DFT results

crystal; space group; case; functional; remark; result
monoclinic Al3As3GaSb(010); Cm, No. 8; film thickness 10.2 Å; LDA; -; ionization potential 5.26 eV
α-CoNaO2(11-20); -; film thickness 8.7 Å; r2SCAN+rVV10; -; electron affinity 3.18 eV
cubic O6Sr2TiZr; Fm-3m, No. 225; -; LDA; -; "mean electronic relative permittivity 5.304; long-wavelength refractive index (mean over directions) 2.303; birefringence (extraordinary less ordinary index) 0.000"
rhombohedral Cd6Se5Te; R3, No. 146; -; HSE06; -; "calculated widest gap near the Fermi level 1.622 eV; calculated gap between filled and empty levels 1.622 eV"
orthorhombic N6Nb3Ta2Zr; Amm2, No. 38; -; PET-OMat-S (machine-learned potential); -; formation energy -1.20 eV/atom
trigonal PtSeTe(11-20); P3m1, No. 156; film thickness 5.9 Å; PBE; doubtful: it includes the strain energy of another functional's geometry; surface energy 0.68 J/m2
rock-salt NSc(001); Fm-3m, No. 225; film thickness 13.5 Å; r2SCAN; -; ionization potential 3.68 eV
orthorhombic N5Ta3(001); -; film thickness 15.4 Å; PBEsol; -; "mean distance to the nearest neighbour 1.964 Å; distance between the film's outermost nuclei 14.13 Å; shortest distance between two atoms 1.840 Å"